DFT results

Mn15Co (space group Pm-3m) by PBEsol => average volume per atom 10.8 A^3/atom